Calculated properties

Calculations on Sb(TeO3)Cl (space group Pnma) with r2SCAN and r2SCAN+rVV10 (remark: has imaginary modes) yield an electronic contribution to the dielectric constant of 4.46, a refr. index of 2.11, an optical anisotropy Δn of 0.191, a R (below E_g) of 0.128, a clamped-ion polarisability of 13.9 Å³ per formula unit and a highest LO frequency of the IR-active modes of 809 1/cm.

Calculations on zirconium tin selenide (ZrSnSe4) (space group Imm2) (absolute temperature 300 K) with r2SCAN+rVV10 yield a phonon frequency at which cumulative κ_lat reaches 50% of the total of 36 1/cm and a phonon frequency at which cumulative κ_lat reaches 90% of the total of 81 1/cm.

Calculations on MgTeO3 (space group Pnma) with HSE yield an electronic contribution to the dielectric constant of 4.15, a refr. index of 2.04, an optical anisotropy Δn of 0.182, a R (below E_g) of 0.116 and a clamped-ion polarisability of 7.41 Å³ per formula unit.

With r2SCAN+U, we obtain for barium gadolinium nickel oxide (BaGd2NiO5) (space group Immm) an rms vibrational amplitude of Ba in the a direction at 298 K of 0.117 angstrom, a b-axis RMS displacement of Ba at 298 K of 0.086 angstrom, a root-mean-square displacement of barium along the c axis at 298 K of 0.087 angstrom, an rms vibrational amplitude of Gd in the a direction at 298 K of 0.066 angstrom, a b-axis RMS displacement of Gd at 298 K of 0.063 angstrom and a root-mean-square displacement of gadolinium along the c axis at 298 K of 0.059 angstrom.

With HSE06+SOC, we obtain for hole transport in LiBa4CuO4(CO3)2 (space group I-42m) a peak τ-scaled power factor σS²/τ at 300 K of 8.0 ×10¹⁰ W/(m K² s), a peak τ-scaled power factor σS²/τ at 600 K of 14 ×10¹⁰ W/(m K² s) and a peak τ-scaled power factor σS²/τ at 900 K of 21 ×10¹⁰ W/(m K² s).

With r2SCAN+rVV10 and r2SCAN, we obtain for Cs2PdAs2 (space group Cmcm) an effective longitudinal optical phonon frequency of 11 meV.

With r2SCAN+rVV10 and r2SCAN, we obtain for Ga2Te5 (space group C2/m) a most intense Raman peak of 137 1/cm, a percentage share of the strongest Raman line in the spectrum's area of 36, a scattering efficiency of the strongest Raman line of 29000 ×10⁻⁹ per cm per sr, a total Raman efficiency S_tot of 80000 ×10⁻⁹ per cm per sr and a mean ε_∞ of 12.25.

With r²SCAN, we obtain for tantalum selenide (Ta3Se4) (space group P6_3/m) an average self-force constant of Ta of 225 N/m and an average self-force constant of Se of 165 N/m.

With r²SCAN, we obtain for K2Ca3Si3O10 (space group C2/c) (absolute temperature 300 K) a phonon frequency below which 50% of the heat is carried for a grain size of 100 nm of 84 1/cm and a phonon frequency below which 90% of the heat is carried for a grain size of 100 nm of 451 1/cm.

With r²SCAN, we obtain for LiPF6 (space group R-3) a calculated minimum direct band gap of 9.24 eV.

With r²SCAN, we obtain for stibiocolumbite (NbSbO4) a single-crystal elastic constant C11 of 166 GPa, a single-crystal elastic constant C12 of 35.3 GPa, a single-crystal elastic constant C13 of 28.9 GPa, a single-crystal elastic constant C22 of 98.4 GPa, a single-crystal elastic constant C23 of 50.0 GPa and a single-crystal elastic constant C33 of 164 GPa.

Calculations on hole transport in Ag2SiTe2Se (space group Cmc2_1) with HSE06+SOC yield a peak τ-scaled power factor σS²/τ at 300 K of 5.4 ×10¹⁰ W/(m K² s), a peak τ-scaled power factor σS²/τ at 600 K of 16 ×10¹⁰ W/(m K² s) and a peak τ-scaled power factor σS²/τ at 900 K of 28 ×10¹⁰ W/(m K² s).